Simulation summary

* isolated neutral Co–Rh diatomic system, lowest potential curve found, separated-atom asymptote set to zero: scalar-relativistic ωB97M-V (remark: not checked against measurements) interaction energy ΔE_int at 1.3 Å 23.83 eV, interaction energy ΔE_int at 1.4 Å 13.77 eV, interaction energy ΔE_int at 1.5 Å 7.696 eV, interaction energy ΔE_int at 1.6 Å 4.002 eV, interaction energy ΔE_int at 1.8 Å -0.109 eV, interaction energy ΔE_int at 2 Å -1.322 eV
* ZnO [P63mc], γ-line for a rigid shift of 1/3[2-1-10] on the (0001) plane, shuffle set: PBEsol on r2SCAN geometries (remark: not checked against measurements) unstable stacking fault energy γ_usf with in-plane relaxation also allowed 1013 mJ/m²
* the gas-phase reaction CoCp(CO)(NMe3) → CoCp(NMe3) + CO: PBE0-D3(BJ) (remark: this method missed its lab check; a ground state's spin is unsure) ΔH_diss(298 K) of the bond 129.7 kJ mol⁻¹, molar reaction entropy Δ_rS_m at 298 K and 1 bar 149 J/(mol K)
* unimolecular decomposition of the isolated InH(NH2) cation to InH + NH2⁺: ωB97M-V//ωB97X-D3(BJ) (remark: not checked against measurements; a structure keeps a stray imaginary mode) dissociation energy D_0 6.17 eV
* the aqueous cleavage of the Ga-O bond of Ga(OH)F(H2O)-OGa(OH)2(H2O) (a cluster model of Ga2O3) by H2O2 (keeping its O-O bond), 3 further explicit waters, etchant at 1 mol/L, a path on which the metal first binds the new group: ωB97M-V/SMD//B3LYP-D4 (remark: this method missed its lab check; the metal has fewer neighbors than in many solids, so may react far more easily than its film; the metal may hold too few waters; ωB97M-V's barriers on metals are below measured ones; forms with a further bridge, which can be much lower, were left out) contribution of the gas-phase electronic energy to Δ‡G at T = 25 °C 80.9 kJ mol⁻¹, continuum solvation term of the activation Gibbs energy ΔG‡ at 25 °C -22.6 kJ mol⁻¹, zero-point vibrational energy (ZPVE) contribution to the Gibbs energy of activation at 25 °C -9.7 kJ mol⁻¹, thermal enthalpy part of the Gibbs energy barrier at 25 °C -0.6 kJ mol⁻¹, −TΔS contribution to ΔG‡ at 25 °C 0.0 kJ mol⁻¹
* reaction Me-amd* → CH3NC(CH3)NCH2* + H* on Al/Ni-terminated NiAl(110), Me-amd: N,N'-dimethylacetamidinate: harmonic transition-state theory on rev-vdW-DF2 (remark: this method missed its lab check on barriers) log10(k_1/s⁻¹), forward step, T = 200 °C 2.5, log10(k_1/s⁻¹), forward step, T = 300 °C 4.3, log10(k_1/s⁻¹), forward step, T = 400 °C 5.5, log10 k_b (s⁻¹ per site, unit coverages) at 300 °C 5.8
* reaction Ir(MeCp)(chd)* + O* → Ir(cyclo[C(CH2)CHCHCHCH])(chd)* + OH* on Ir(211), chd: 1,3-cyclohexadiene: rev-vdW-DF2 (remark: this method missed its lab check) activation energy relative to the separately adsorbed reactants 2.18 eV
* dissociative ionization of gaseous Au(PF3) by electron impact yielding Au⁺ + PF3 + 2 e⁻: PBE0-D3(BJ)//ωB97X-D3(BJ) (remark: not checked against measurements) 0 K thermochemical threshold energy 10.09 eV
* MoH2Cl3 → MoHCl3 + H (gas phase): ωB97M-V//ωB97X-D3(BJ) (remark: not checked against measurements) bond dissociation energy at 0 K 1.87 eV
* gaseous BaI2, name: barium diiodide: r2SCAN-D4//ωB97X-D3(BJ) (remark: not checked against measurements; probably a little low, as the bonds to iodine come out too short) electron affinity at the fixed neutral geometry 1.02 eV, VDE (anion) 1.12 eV
* a-InGaZnO4 model prepared by cooling at 270 K/ps, O atom (bonded to 1 In and 2 Ga; to 1 In, 2 Ga and 1 Zn without the defect; 2.92 Å from the defect) at interstitial H (charge -1; as H on metal; nearest metals Zn at 1.6 Å, Ga at 2.4 Å, Ga at 2.6 Å, Zn at 3.3 Å and Zn at 3.4 Å): LAK on r2SCAN geometries (remark: such values missed their lab check; a learned potential made the glass; usually not the lowest form at this charge; includes a lasting rearrangement of the glass) ¹⁷O quadrupole coupling C_Q (eQV_zz/h) 5.36 MHz
* perovskite modification of CaZrO3, (001) film at +3% biaxial strain, space group Cc, pseudocubic axes a ≤ b: PBEsol on r2SCAN+rVV10 geometries (remark: not checked against measurements) average BEC of O along a -2.66 e, average Born effective charge of O along the b axis -2.66 e, mean oxygen Born dynamical charge along c -2.69 e
* wz-AlN, (0001)-oriented film, -1% biaxial strain: r2SCAN+rVV10 (remark: the same calculation in HSE06 missed its lab check) calculated band-gap energy 5.1 eV
* an isolated pair of neutral Cd and Ba atoms, lowest electronic state found: scalar-relativistic r2SCAN ε_HOMO(R = 0.8 Å) -3.51 eV, ε_HOMO(R = 0.9 Å) -2.33 eV, ε_HOMO(R = 1 Å) -2.75 eV, ε_HOMO(R = 1.1 Å) -3.06 eV, ε_HOMO(R = 1.2 Å) -3.22 eV, ε_HOMO(R = 1.3 Å) -3.28 eV
* unsupported (001) nanosheet comprising 2 cationic layers of m-ZrO2 (P21/c), uncovered surfaces: one-shot HSE06 on r2SCAN+rVV10 orbitals and geometries (remark: not checked against measurements; it may have no barrier to the lower form; only metastable; the k-mesh can miss a band edge) ionisation energy (mean of both faces) 7.91 eV, mean electron affinity of the two faces 2.90 eV, calculated band-gap energy (counting any surface states) 5.0 eV
* conversion of adsorbed MoO2Br2 and adsorbed silicon into adsorbed MoO2Br and adsorbed SiBr on Mo(110): harmonic transition-state theory on r2SCAN+rVV10//rev-vdW-DF2 (remark: the same calculation in rev-vdW-DF2 missed its lab check on barriers; a lower path, on which other bonds change too, may exist) log10 of the site-normalized forward rate constant in s⁻¹ at unit coverages, 200 °C -1.0, log10 of the site-normalized forward rate constant in s⁻¹ at unit coverages, 300 °C 1.4, log10 of the site-normalized forward rate constant in s⁻¹ at unit coverages, 400 °C 3.0, log10 k_b (s⁻¹ per site, unit coverages) at 300 °C 8.4
* conversion of adsorbed CHCHCHCHCHCH and adsorbed oxygen into adsorbed CHCHCHCHCHC and adsorbed OH on Rh(111): optB88-vdW//rev-vdW-DF2 (remark: the same calculation in rev-vdW-DF2 missed its lab check) activation energy relative to the separately adsorbed reactants 1.51 eV
* O-site vacancy at the (010)-plane 180° domain wall in Pca2₁ orthorhombic Hf0.5Zr0.5O2, with the tetragonal pattern reversed and the polar layers in register, which is locally Pbca, cations ordered in planes that alternate along c, charge +2, defect at (0.25, 0.75, 0.25) of the non-polar parent's cell, 3-fold O site, one defect per 53 Å² of wall: r2SCAN+rVV10 (remark: not checked against measurements; uncorrected for its images' field, which can attract the wall) E_b to the domain wall (positive if attractive) -0.002 eV, absolute energy difference between the two domains 0.001 eV
* near-interface oxygen vacancy in a-HfO2/a-InGaZnO4, at a depth of 6.4 Å in amorphous InGaZnO4 from interface 1, with 1 Ga, 2 In and 1 Zn nearest neighbors: hybrid DFT (HSE06) (remark: one site in one model; one charge is only metastable; the defect moves or rebonds away from this site; not converged with the cell's size; a lower structure may be missing; this method missed its lab check; includes rebonding) vertical charge transition level above the VBM of amorphous InGaZnO4 (charge +1 → +2) 1.21 eV, configuration-coordinate difference ΔQ between the +2 and +1 charge states 25.1 amu^½ Å
* gaseous PhEt, name: ethylbenzene: r2SCAN-D4//ωB97X-D3(BJ) (remark: this method's mean absolute error is over its lab check's limit) vertical ionization potential 8.68 eV
* TiN/AlN/TiN stack in short circuit ((0001)-oriented wurtzite film, Ti-terminated (111) electrodes), sharp-interface monodomain model, 12 cation planes, TiN (NaCl prototype, Fm-3m) strained to the film's in-plane cell: PBEsol on r2SCAN+rVV10 geometries (remark: the same calculation in r2SCAN+rVV10 missed its lab check; sensitive to spin; includes any change in the interface's bonding) change in the interfacial barrier E_C − E_F on ferroelectric switching (P away from minus toward the electrode) -0.27 eV
* CH3F adsorbed on the Al-terminated RuAl(100) surface: optB88-vdW//rev-vdW-DF2 (remark: the same calculation in rev-vdW-DF2 missed its lab check on binding energies) Gibbs adsorption energy within the harmonic approximation at 200 °C and 10 Pa 0.70 eV, Gibbs adsorption energy within the harmonic approximation at 300 °C and 10 Pa 0.90 eV, Gibbs adsorption energy within the harmonic approximation at 400 °C and 10 Pa 1.10 eV
* isolated neutral Na–Zn diatomic system, most stable electronic state found: scalar-relativistic r2SCAN ε_HOMO(R = 1 Å) -3.33 eV, ε_HOMO(R = 1.1 Å) -3.12 eV, ε_HOMO(R = 1.2 Å) -2.96 eV, ε_HOMO(R = 1.3 Å) -2.83 eV, ε_HOMO(R = 1.4 Å) -2.72 eV, ε_HOMO(R = 1.5 Å) -2.62 eV
* tetragonal (P4mm) PbTiO3(001) sandwiched between SrO-terminated SrRuO3(001) electrodes under short-circuit conditions, 17 cation planes thick, ending in TiO2, cubic perovskite SrRuO3 strained to fit the film, abrupt single-domain model, with Al in place of all the outermost cations at its top interface, polarized toward the top interface, reached by spontaneous reversal from the opposite polarity, planes counted from the interface that the polarization points away from: r2SCAN+rVV10 (remark: not checked against measurements) DOS at the Fermi level in cation layer 1 0.013 per eV per cation, DOS at the Fermi level in cation layer 2 0.0043 per eV per cation, DOS at the Fermi level in cation layer 3 0.00046 per eV per cation, DOS at the Fermi level in cation layer 4 0.00033 per eV per cation, DOS at the Fermi level in cation layer 5 2.9e-05 per eV per cation, DOS at the Fermi level in cation layer 6 3.4e-05 per eV per cation
* anatase TiO2 supercell of 8 formula units with 1 Be and 2 Ta substituting for Ti, space group P1, fully optimized lattice, most stable atomic arrangement found: r2SCAN+rVV10 (remark: not checked against measurements) oxygen character of the valence-band-edge states 0.97, normalised weight w_Ti at the conduction band edge 0.93
* Si(100)(2×1) with two Cl atoms per dimer (one on each Si), etch step (*Si)2(*SiCl)SiCl + H2O(g) + H2O(g) → (*Si)2(*SiCl)Si(OH) + HCl(g) + H2O(g) (H2O replacing Cl, with a second H2O as the proton's relay), 1.18 nm² supercell: RPBE//r2SCAN+rVV10 (remark: not checked against measurements) simultaneous adsorption energy of both reactant molecules (below zero when bound) 0.65 eV, reaction energy from separated reactants to separated products 0.07 eV, reaction energy from separated reactants to adsorbed products -0.11 eV, E_des (both gaseous products together) 0.17 eV
* gas-phase reaction Cu(acac)2 → Cu(acac)(CH3) + CH3C(O)CHCO, acac: acetylacetonate: transition-state theory on PBE0-D3(BJ) with Lindemann falloff (remark: the same calculation in ωB97M-V missed its lab check on main-group rates; the saddle lies below the separated products; a bond opens before this saddle, over an unknown barrier) upper-limit log10 k (k in s⁻¹) at 300 °C with 100 Pa of N2 as bath gas -7.0
* bare Co(0001), reaction [C6H5N]H* + Ru(EtCp)2 → [C6H5N]Ru(EtCp)* + EtCpH (Ru(EtCp)2 = bis(ethylcyclopentadienyl)ruthenium) at a full inhibitor layer of aniline (bound by aniline → C6H6N* + ½ H2; 2.0 per nm²), less one molecule per cell,, 1.47 nm² cell, gas at 10 Pa: transition-state theory on rev-vdW-DF2//r2SCAN+rVV10 (remark: not checked against measurements; with estimated vibrations) log10(r_net / s⁻¹) per site at 150 °C, competing reactions neglected -16.9, log10(r_net / s⁻¹) per site at 250 °C, competing reactions neglected -13.9, log10(r_net / s⁻¹) per site at 350 °C, competing reactions neglected -11.9
* β-Si3N4(0001) with 6.0 NH2 and 6.0 NH per nm², Si atom (bonded to 3 Cl and Si) of intact adsorbed Si2Cl6, coverage 0.67 per nm²: r2SCAN+rVV10 shortest Si–Cl bond 2.04 angstrom, distance from Si to its farthest bonded Cl neighbor 2.07 angstrom, r(Si-Si) 2.37 angstrom, Δz above the uppermost heavy atom of the adsorbate-free surface 3.1 angstrom
* water attack on cluster-modeled SnO2 (Sn(OH)3-OSn(OH)3) with Sn-O bond rupture in aqueous solution, hydrolytic cleavage in neat water with 4 additional explicit waters: PBE0-D3(BJ)/SMD//B3LYP-D4 (remark: this method missed its lab check; includes the metal's uptake of water; the metal may hold too few waters; forms with a further bridge, which can be much lower, were left out) relative Gibbs energy of the pre-reactive complex (25 °C, separated reactants as zero) -61.0 kJ mol⁻¹, free energy barrier to Sn–O bond breaking measured from the isolated reactants at 25 °C -22.0 kJ mol⁻¹, Gibbs free energy of the product complex relative to the separated reactants at 25 °C -42.9 kJ mol⁻¹
* the gas-phase dissociative ionization e⁻ + BMe2(OEt) → BMe(OEt)⁺ + CH3 + 2 e⁻: ωB97M-V//ωB97X-D3(BJ) (remark: not checked against measurements) 0 K thermochemical threshold energy 9.86 eV
* amorphous In-Zn oxide (In:Zn = 1:1), In atom (bonded to 5 O at 2.05 to 2.23 Å), defect-free, quenched sample 4: DFT (r2SCAN) (remark: such values missed their lab check, which had only other elements; a learned potential made the glass) quadrupole coupling constant C_Q of ¹¹⁵In 403 MHz, asymmetry η_Q of the quadrupole coupling tensor 0.19